Computed values

rev-vdW-DF2 predicts that Hf4ZrS6Se4 in P3m1 (at 0.5 GPa) has a volume of 22.8 Å³/atom.
r2SCAN gives CaMgSb in I4/mmm (-1% uniaxial strain along [001]) a density of states within about 0.2 eV of the Fermi level of 0.207 states/eV per atom, an energy relative to the unstrained cell of 0.840 meV/atom and a uniaxial stress, positive in tension of -0.972 GPa.
PBEsol+DMFT gives Sc8Fe3RuPd4 in I4/mmm a calculated band gap of 0.00 eV.
HSE06 gives Ba2Pb4HfO8 in I4/mmm a lattice constant a of 7.349 Å, a lattice constant c of 10.46 Å, a density of 8.289 g/cm³, a mean distance to the nearest neighbour of 2.375 Å, a shortest distance from O to its first shell of neighbours of 2.104 Å and a longest distance from O to its first shell of neighbours of 2.615 Å.
WC predicts that MnIr2Ge in Fm-3m has a volume of 14.0 Å³/atom.
PET-OMat-S (machine-learned potential) predicts that Ba2SnTe3 in P-3m1 has an elastic constant C44 of 26.78 GPa, a Poisson's ratio (Hill average) of 0.267, a longitudinal speed of sound in a polycrystal of 3.203 km/s, a transverse speed of sound in a polycrystal of 1.805 km/s and an elastic Debye temperature of 173.8 K.
PBEsol predicts that CsKInBi in R3m has a mean electron effective mass of 0.44 m_e.
GW (G0W0 from r2SCAN) predicts that C2Br6Se in P21/m (at 3 GPa) has a calculated band gap of 1.96 eV.